Calculations on a surface Zr atom (bonded to 6 O and H; 1.8 Å below the adsorbate-free surface's top heavy atom) beside intact adsorbed SiH2(NHtBu)2 on hydroxylated monoclinic ZrO2(-111) surface (4.5 bridging OH/nm²) (adsorbed at a surface density of 0.75 × 10¹⁴ per cm²) with r2SCAN on r2SCAN+rVV10 geometries (remark: a bond of the surface opens) yield a Q_Bader of Zr (ground state) of 2.60 e and a Bader charge on core-ionised Zr, counting the hole's positive charge of 2.63 e.